Simulation summary

| Crystal | System | Theory | Remark | Bader charge of Ge (ground state) [e] | Bader charge of Ge (with the core hole, counting its charge) [e] |
|---|---|---|---|---|---|
| Ge(100)-(2×1):H with H–Ge–Ge–H dimers | surface Ge atom (bonded to 3 Ge, and to O of the adsorbate; 0.1 Å below the adsorbate-free surface's top heavy atom) beside reacted O3 (turned into HO3 (with H from the slab, on Ge)), adsorbed at an areal density of 0.78/nm² | r²SCAN on r²SCAN+rVV10 geometries | other products may be lower | 0.56 | 0.32 |